Calculated properties

formula  theory  remark  Φ_Bn [eV]  Φ_Bp [eV]
rock-salt TbAs(100)/cubic SnF₃(100) Schottky contact  r2SCAN+rVV10 with HSE06 band edges  this method failed a lab check: a barrier's change between two metals on one substrate; 4f levels left out  1.53  2.44